DFT results

Q: What does DFT (PBEsol) give for Ru2B3 (space group P63/mmc)?
A: The density of states within about 0.2 eV of the Fermi energy is 0.201 states/eV per atom.

Q: What does DFT (PBEsol) give for a RuIr(11-20) slab (space group P-6m2) (6.8 Å film)?
A: The surface energy per unit area is 3.7 J/m2.

Task: estimate the PBE+D3 result for the (110) surface of AgCuAl2 (space group P4mm) (4.0 Å film) (remark: doubtful).
Answer: density of states within about 0.2 eV of the Fermi energy 0.377 states/eV per atom

Q: What does DFT (LDA) give for substitutional fluorine on the oxygen site (site 1 of 6) in ordered Hf₀.₂₅Zr₀.₇₅O₂ (space group Pmm2) (12.5% F) (remark: doubtful: the moment doesn't fit the electron count, so bands are partly filled on this k-mesh)?
A: The total spin moment per cell is 0.585 μ_B and the largest local magnetic moment (spin contribution) is 0.145 μ_B.

Q: What does DFT (PBEsol) give for substitutional aluminum on the silicon site in Si₄Ge₃C (space group P-43m) (1 in 16) (remark: doubtful: it includes the strain energy of another functional's geometry)?
A: The energy of substitution is 0.0 eV.

Task: estimate the MACE-MPA-0 (machine-learned potential) result for InGa3As3Sb (space group Cm) (remark: without LO-TO splitting).
Answer: highest phonon wavenumber at q = 0 (without LO–TO splitting) 242 cm^-1

Q: What does vdW-DF-C09 give for a Hf₃TiC₂N₂(110) slab (space group P4mm) (11.4 Å film)?
A: The density of states within about 0.2 eV of the Fermi energy is 0.237 states/eV per atom.

Task: estimate the PET-OMAD-S (machine-learned potential) result for Mg₃SiGe₂N₆ (space group P31m).
Answer: E_f -0.7 eV atom⁻¹

Q: What does DFT (PBEsol) give for L12 TaCo₃?
A: The E_f is -0.3 eV atom⁻¹.

Task: estimate the revPBE result for a chalcopyrite CuInS₂(110) slab (5.9 Å film).
Answer: calculated band gap Eg 1.1 eV
As measured, bulk CuInS2 (chalcopyrite, I-42d) has a band gap of 1.53 eV.

Task: estimate the DFT (r2SCAN) result for substitutional arsenic on the sulfur site in ordered CdS₀.₅Se₀.₅ (space group P4/nmm) (1 in 8).
Answer: density of states within about 0.4 eV of the Fermi energy 0.251 states/eV per atom

Q: What does DFT (r2SCAN) give for substitutional zinc on the cobalt site in Co₃PtSi₄ (space group R3) (1 in 12) (remark: doubtful: the average over energy may be far from the value at the Fermi level itself, and can even change the other way)?
A: The density of states within about 0.4 eV of the Fermi energy is 0.364 states/eV per atom.

Q: What does PBE+D3(BJ) give for a 2D sheet of Sb₂Te₃ (space group Pnma) (2 layers)?
A: The cleavage energy Ecl is 0.6 J/m2.

Q: What does DFT (PBE) give for HfMoWTiO₈ (space group Pm)?
A: The density of states within about 0.4 eV of the Fermi energy is 0.460 states/eV per atom, the spin polarisation near the Fermi level is 16.30 % and the largest local magnetic moment (spin contribution) is 1.093 μ_B.

Q: What does DFT (PBEsol) give for a slab model of the (100) surface of CoPd (about 8 Å thick ({110} on the underlying cubic axes), with Ir for the outermost Pd)?
A: The density of states within about 0.2 eV of the Fermi energy is 1.261 states/eV per atom, the spin polarisation near the Fermi level is -50.65 % and the largest local magnetic moment (spin contribution) is 1.970 μ_B.

Q: What does WC give for Zr₂Rh (space group I4/mcm)?
A: The density of states within about 0.2 eV of the Fermi energy is 1.370 states/eV per atom.